{"formula": "otherwise uncovered (11-20) surface of InN", "case": "reaction H2(g) + C2H5* → H* + C2H6(g) (exchange with a surface group; the molecule's H atom bonds to the surface group's C atom, and the rest of the molecule stays on the surface) at a surface In atom, H* on an N next to the site, 1.40 nm² cell", "xc": "rev-vdW-DF2//r²SCAN+rVV10", "remark": "not checked against measurements", "activation barrier from the adsorbed state [eV]": 1.44, "ΔETS with reactants at infinite separation as reference [eV]": 1.35, "barrier for the back reaction of the adsorbed products [eV]": 1.81, "overall energy barrier including desorption (largest rise from any state to a later one) [eV]": 1.44}
{"formula": "HfF4(-111) slab", "case": "ligand transfer F* + AlCl(CH3)2 → Cl* + AlF(CH3)2, which hands Cl to a top Hf atom (originally bonded to 6 F), periodic surface cell, 1.78 nm² in area", "xc": "RPBE//r²SCAN+rVV10", "remark": "r2SCAN+rVV10 missed its lab check on barriers; a higher saddle may lie on the way; a lower path may exist", "intrinsic activation energy (relative to the adsorbed reactant) [eV]": 0.38, "saddle-point energy relative to the separated reactants [eV]": 0.17, "ETS − E_products(ads) [eV]": 0.15}
{"formula": "otherwise bare Ge(001)-(2×1)", "case": "reaction SiH2CH3* → SiH(CH3)* + H* (decomposition of an adsorbed fragment; the group's H moves to a surface Ge atom that is bonded to its site, and its Si atom bonds to a surface Ge atom that is bonded to its site) at neighbouring atoms of two dimers in one row (Ge-SiH2CH3 and Ge-H), slab model with a 2.56 nm² lateral cell", "xc": "rev-vdW-DF2//r²SCAN+rVV10", "remark": "r2SCAN+rVV10 missed its lab check on barriers; a state with two lone dangling bonds may have a lower, spin-polarized form; the reference surface relaxed to a lower form", "activation barrier [eV]": 0.63, "reverse barrier height Eb,rev [eV]": 0.16}
{"formula": "fluorinated hexagonal wurtzite (P6_3mc) ZnO(10-10) with 11.9 F/nm²", "case": "ligand transfer F* + ZrCl4 → Cl* + ZrFCl3, which hands Cl to a top Zn atom (originally bonded to 4 F and 1 O), periodic surface cell, 1.34 nm² in area", "xc": "rev-vdW-DF2//r²SCAN+rVV10", "remark": "r2SCAN+rVV10 missed its lab check on barriers; a higher saddle may lie on the way; other bonds change too; the surface is metastable, as it has a lower form", "intrinsic activation energy (relative to the adsorbed reactant) [eV]": 0.31}